orthorhombic intermetallic Mg₅RhAu₆ (Immm) by r²SCAN -> elastic constant C11 159 GPa, elastic constant C12 110 GPa, elastic constant C13 57.6 GPa, elastic constant C22 113 GPa, elastic constant C23 101 GPa, elastic constant C33 153 GPa
Hf₂NSn MAX phase (P6₃/mmc), 119Sn Mössbauer resonance by r²SCAN -> tin isomer shift referenced to SnO₂ or CaSnO₃ 1.93 mm/s, Mössbauer quadrupole splitting of tin 1.94 mm/s, tin electric field gradient (Vzz) -23.5 ×10²¹ V/m², EFG asymmetry parameter η at the Sn site 0.00
tetragonal barium hafnium sulfide (Ba₆Hf₅S₁₆) (I4/mmm) by r2SCAN+rVV10 -> bulk modulus K 76 GPa
orthorhombic ordered LaGe₀.₂₅Si₀.₇₅ (Pmm2) by r²SCAN -> La-5d N(EF) per eV per La atom 0.63, La-4f N(EF) per eV per La atom 0.075, Ge-4s N(EF) per eV per Ge atom 0.019, Ge-4p N(EF) per eV per Ge atom 0.15, Si-3p N(EF) per eV per Si atom 0.16